DFT results

With ωB97M-V//ωB97X-D3(BJ), we obtain for the gas-phase dissociation LaCl2(OiPr)⁺ → LaCl(OiPr) + Cl⁺ (remark: not checked against measurements) a dissociation energy at 0 K of 9.27 eV. With ωB97M-V//ωB97X-D3(BJ), we obtain for the gas-phase dissociation Nb(NtBu)(NEt2)⁺ (rearranged) → Nb(NEt2)⁺ (rearranged) + NtBu (remark: not checked against measurements) a dissociation energy at 0 K of 5.29 eV. Calculations on NH2⁺ formation by elimination of neutral HfCl2 from gas-phase HfCl2(NH2)⁺ with ωB97M-V//ωB97X-D3(BJ) (remark: not checked against measurements) yield a dissociation energy at 0 K of 8.44 eV. With ωB97M-V//ωB97X-D3(BJ), we obtain for the gas-phase dissociation Al(vinyl)Cl2⁻ → Al(vinyl)Cl + Cl⁻ (remark: not checked against measurements) a dissociation energy at 0 K of 2.37 eV. Calculations on the gas-phase dissociation GeHMeCl⁻ → GeHMe + Cl⁻ with ωB97M-V//ωB97X-D3(BJ) (remark: not checked against measurements) yield a dissociation energy at 0 K of 1.62 eV. With ωB97M-V//ωB97X-D3(BJ), we obtain for the WH2⁻ + Cl dissociation channel of isolated WH2Cl⁻ (remark: not checked against measurements) a dissociation energy at 0 K of 5.30 eV. Calculations on the gas-phase dissociation SiCl3(StBu)⁻ (in loosely held pieces) → SiCl3 + StBu⁻ with ωB97M-V//ωB97X-D3(BJ) (remark: not checked against measurements) yield a dissociation energy at 0 K of 2.85 eV. With ωB97M-V//ωB97X-D3(BJ), we obtain for the gas-phase dissociation TiOBr⁺ → TiO + Br⁺ (remark: not checked against measurements; unsure, as CCSD(T) disagrees) a dissociation energy at 0 K of 7.56 eV. Calculations on the gas-phase dissociation Hf(SiH3)4⁺ (rearranged) → Hf(SiH3)3 + SiH3⁺ with ωB97M-V//ωB97X-D3(BJ) (remark: not checked against measurements) yield a dissociation energy at 0 K of 3.71 eV. Calculations on the gas-phase dissociation Pd(allyl)(NH2)⁻ → Pd(allyl) + NH2⁻ with ωB97M-V//ωB97X-D3(BJ) (remark: not checked against measurements; unsure, as CCSD(T) disagrees) yield a dissociation energy at 0 K of 2.80 eV. Calculations on the gas-phase dissociation InMe(NEtMe)⁺ → In(NEtMe)⁺ + CH3 with ωB97M-V//ωB97X-D3(BJ) (remark: not checked against measurements) yield a dissociation energy at 0 K of 1.74 eV. Calculations on the FeF⁻ + F dissociation channel of isolated FeF2⁻ with ωB97M-V//ωB97X-D3(BJ) (remark: not checked against measurements) yield a dissociation energy at 0 K of 5.77 eV. With ωB97M-V//ωB97X-D3(BJ), we obtain for the gas-phase dissociation SiCl2(NHMe2)⁻ (in loosely held pieces) → SiCl2⁻ + HNMe2 (remark: not checked against measurements) a dissociation energy at 0 K of 0.34 eV. With ωB97M-V//ωB97X-D3(BJ), we obtain for PH3⁺ formation by elimination of neutral LaCl3 from gas-phase LaCl3(PH3)⁺ (remark: not checked against measurements) a dissociation energy at 0 K of 1.18 eV. With ωB97M-V//ωB97X-D3(BJ), we obtain for the gas-phase dissociation MoCpCl(CO)⁻ → MoCp(CO) + Cl⁻ (remark: not checked against measurements; a ground state's spin is unsure) a dissociation energy at 0 K of 2.41 eV. With ωB97M-V//ωB97X-D3(BJ), we obtain for the gas-phase dissociation PtMe2(cod)⁺ → PtMe2 + cod⁺ (cod: 1,5-cyclooctadiene) (remark: not checked against measurements) a dissociation energy at 0 K of 3.48 eV.